Simulation summary

When intermetallic PtAl$_4$Ga (#123) is calculated with BEEF-vdW (remark: without LO-TO splitting), the maximum zone-center phonon frequency (no LO-TO splitting) is 313 cm^-1.